Al4CeGe2Pt in R-3m, neutral antisite Ce on the Al sublattice (Ce_{Al}) (4-fold site), 32-atom cell
functional: GGA-PBEsol
net spin moment of the cell: 2.89 μB
largest spin moment on one atom: 0.549 μB

Pb4Sn2S3Te3 in P3m1, Ga substituting for Sn (next to 3 S and 3 Te), 1 in 6
functional: GGA-PBEsol
remark: doubtful: the moment doesn't fit the electron count, so bands are partly filled on this k-mesh
net spin moment of the cell: 0.656 μB
largest spin moment on one atom: 0.045 μB

Nb4Pt5Sn5 in P1, Zn at the Pt position (Zn_{Pt}) (7-fold site), 1 in 10
functional: r²SCAN
net spin moment of the cell: 2 μB
largest spin moment on one atom: 0.568 μB

Ca4IrO6 in R-3c, Nb at the Ir position (Nb_{Ir}), 1 in 4
functional: r²SCAN
net spin moment of the cell: 2 μB
largest spin moment on one atom: 0.514 μB

wurtz-stannite CdCu2Se4Si, Te at the Cu position (Te_{Cu}), 1 in 8
functional: LDA
net spin moment of the cell: 1 μB
largest spin moment on one atom: 0.440 μB

AgCs2NbS4 in P-1, Pb at the Ag position (Pb_{Ag}), 1 in 4
functional: MS0
net spin moment of the cell: 1.001 μB
largest spin moment on one atom: 0.258 μB

Al7As2Sb5 in Cm, neutral Al vacancy (V_{Al}) (site 7 of 7), 42-atom cell
functional: EV93
remark: doubtful
net spin moment of the cell: 0.395 μB
largest spin moment on one atom: 0.065 μB

CuO4Rh2 in I41/amd, Cl at the O position (Cl_{O}), 1 in 16
functional: HISS
net spin moment of the cell: 3 μB
largest spin moment on one atom: 0.810 μB

KO2Rh in R-3m, N at the O position (N_{O}), 7.14% N
functional: TASK
net spin moment of the cell: 1 μB
largest spin moment on one atom: 0.315 μB

mercuric telluride in F-43m, Co at the Hg position (Co_{Hg}), 1 in 16
functional: r²SCAN+rVV10
net spin moment of the cell: 2.926 μB
largest spin moment on one atom: 2.302 μB

Cd3SeTe2 in C222, As at the Te position (As_{Te}) (site 2 of 3), 12.5% As
functional: r²SCAN+rVV10
remark: doubtful
net spin moment of the cell: 0.222 μB
largest spin moment on one atom: 0.090 μB

BaLa2FeS5 in I4/mcm, neutral La vacancy, 36-atom cell
functional: vdW-DF2
net spin moment of the cell: 19 μB
largest spin moment on one atom: 3.323 μB

LiLuSTe in P3m1, Cl at the Te position (Cl_{Te}), 1 in 9
functional: GGA-PBEsol
remark: doubtful
net spin moment of the cell: 0.001 μB
largest spin moment on one atom: 0.000 μB

silicon dioxide in Ibam, Ga at the Si position (Ga_{Si}) (site 1 of 2), 1 in 18
functional: GGA-PBEsol
net spin moment of the cell: 1 μB
largest spin moment on one atom: 0.121 μB

Cd3Mg2SSe4 in Imm2, As at the Se position (As_{Se}) (next to 1 Cd and 3 Mg), 1 in 12
functional: r²SCAN+D3(BJ)-ATM
net spin moment of the cell: 1 μB
largest spin moment on one atom: 0.419 μB

tetragonal scheelite bismuth orthovanadate in I41/a, Zr at the Bi position (Zr_{Bi}), 1 in 4
functional: r²SCAN-L
net spin moment of the cell: 1 μB
largest spin moment on one atom: 0.817 μB